Simulation summary

Crystal	Space group	Method	v_t (polycrystal) [km/s]	Debye temperature derived from elastic moduli [K]
ordered Cs2Rb2Zn0.5Hg0.5Bi2	C2/m	PBEsol	0.918	82.24